Calculated properties

[HSE06 hybrid DFT] low quartz (silica), complex formed by substitutional Ge on the Si site and interstitial Cu (Ge_Si–Cu_i), charge 0, spin 1/2, about C1 symmetry, nucleus: Si with 4 O at 1.61 to 1.62 Å, 2.78 Å from the atom with the most spin (remark: this charge is never the stable one): net spin on the atom (in its Voronoi cell) = 0.006 electrons, net p spin on the atom (in its PAW sphere) = 0.002 electrons, net d spin on the atom (in its PAW sphere) = 0.003 electrons